Calculated properties

1. cubic As2S3 in Ia-3, cubic: r²SCAN+rVV10 magnetic moment per atom 0.00 μB per atom
2. orthorhombic Y4CoN5 in Immm, orthorhombic: r2SCAN magnetic moment per atom 0.00 μB per atom